DFT results

When Ca3WO6 (P21/c) is measured, the formation enthalpy is -2930.5 kJ/mol, or -3.0372 eV/atom (298 K). HSEsol gives tricalcium tungstate (P2₁/c, No. 14) a formation enthalpy of -2.93 eV per atom.
HSE06 gives Mg7ZnAl8O8N8 (P1) a formation enthalpy of -2.02 eV per atom.
r2SCAN predicts that Sc₄BSe₃ (Cmmm, No. 65) has a formation enthalpy of -1.56 eV per atom.
PBEsol predicts that MgHfIr₂ (Fm-3m, No. 225) has a formation enthalpy of -0.78 eV per atom.